{"formula": "monoclinic HfO2", "sg": "P21/c", "case": "interstitial O, charge -1, spin 1/2, about C1 symmetry, nucleus: Hf with 8 O at 2.05 to 2.32 Å, 2.18 Å from the atom with the most spin", "xc": "PBEsol on HSE06 geometries", "remark": "this charge is never the stable one", "net spin on the atom (in its Voronoi cell) [electrons]": -0.009}
{"formula": "diamond cubic elemental silicon", "case": "pair made of a substitutional boron dopant and interstitial chromium (B_Si–Crᵢ), charge 0, spin 5/2, about C3v symmetry, nucleus: Cr with 1 B at 2.25 Å and 9 Si at 2.47 to 2.79 Å, part of the defect and with the most spin", "xc": "PBEsol on HSE06 geometries", "net spin on the atom (in its Voronoi cell) [electrons]": 3.103}
{"formula": "4H-SiC", "sg": "P63mc", "case": "P on Si's site next to a vacancy of Si, 4H polytype, charge -1, spin 1, on the hexagonal site of Si and the quasi-cubic site of Si, about Cs symmetry, nucleus: Si with 4 C at 1.83 to 1.90 Å, 1.83 Å from the atom with the most spin, mean of 2 alike", "xc": "DD-PBE0 on HSE06 geometries", "net spin on the atom (in its Voronoi cell) [electrons]": 0.007}
{"formula": "α-quartz silicon(IV) oxide", "sg": "No. 154", "case": "pair made of an arsenic-on-silicon substitution and a fluorine-on-oxygen substitution (AsSi–FO), charge +1, spin 1/2, about C1 symmetry, nucleus: F with 1 Si at 1.58 Å, part of the defect, 2.97 Å from the atom with the most spin", "xc": "PBEsol on HSE06 geometries", "remark": "this charge is never the stable one", "net spin on the atom (in its Voronoi cell) [electrons]": 0.002}